First-principles data

CdTlNaCl₄ [#11]; r2SCAN+rVV10; electric field gradient Vzz at Cd -4.71 ×10²¹ V/m²; ηQ(Cd) 0.96
ScHCl₂ [#194]; r2SCAN+rVV10; electric field gradient Vzz at Sc 2.19 ×10²¹ V/m²; ηQ(Sc) 0.00; abs(CQ) for Sc 11.7 MHz; highest nuclear quadrupole resonance frequency of scandium 2.50 MHz; electric field gradient Vzz at H -0.62 ×10²¹ V/m²; ηQ(H) 0.00